Computed values

Si_2O≡Si dangling bond near the Si(001)/SiO2 interface, 1.2 Å into the Si from interface 1, total charge 0, reaction: Si-H + HCl → Si-Cl + H2; HISS + transition-state theory with a kT/h prefactor (remark: one path at one site in one model; not checked against measurements); log10 of the zero-point-corrected reverse rate per second (at 125 °C) -17.8; log10 of the zero-point-corrected reverse rate per second (at 400 °C) -5.0